Simulation summary

CuAuInGaSe4 (I-4)
functional: HSE06+D3
formation energy: -0.46 eV/atom